Computed values

Formula, Space group, Method, Density [g/cm³], Mean distance to the nearest neighbour [Å], Lattice constant a [Å], Lattice constant c [Å], Mean distance from the Mo site to its 3 nearest neighbours [Å]
ZrMoN, P3m1, DFT (PBEsol), 8.078, 2.147, 3.152, 4.807, 2.112